RPBE//rev-vdW-DF2 gives the dissociation of adsorbed NH3 to adsorbed NH2 and H on Ru(10-15) with 1.8 preadsorbed acetylacetonate ligands per nm² (1.69 nm² cell, acac: acetylacetonate) (remark: any barrier to entering the layer is left out) a TS energy vs. gas-phase reactant of 0.41 eV.

rev-vdW-DF2 gives the reaction MoO2(acac)2* → MoO(acac)2* + O* on Mo(321) precovered with 5.4 CH3 per nm² (1.67 nm² cell, acac: acetylacetonate) (remark: this method missed its lab check on clean surfaces' barriers; the barrier may be far too high, as the path may not begin at the reactant's lowest pose; the layer rearranges into a higher form than its reference, and a lower one may exist; the search may have missed a lower arrangement of the layer) a TS energy vs. gas-phase reactant of -3.24 eV.

RPBE//rev-vdW-DF2 predicts that the dissociation of adsorbed SiH4 to adsorbed SiH3 and H on Ir(211) with 1.6 preadsorbed acetylacetonate ligands per nm² (1.82 nm² cell, acac: acetylacetonate) (remark: the layer has a lower arrangement that the search missed; counts from the reactant's rearranged layer; the search may have missed a lower arrangement of the layer; the saddle is mainly another motion than the bond's breaking; further bonds break past the saddle) has a TS energy vs. gas-phase reactant of 1.23 eV.

r2SCAN+rVV10//rev-vdW-DF2 gives the reaction Rh(acac)(CO)2* → Rh(acac)(CO)* + CO* on Rh(211) precovered with 1.7 acac per nm² (1.78 nm² cell, acac: acetylacetonate) (remark: the same calculation in rev-vdW-DF2 missed its lab check on clean surfaces' barriers; any barrier to entering the layer is left out; the slab's lower magnetic state isn't used) a TS energy vs. gas-phase reactant of -3.23 eV.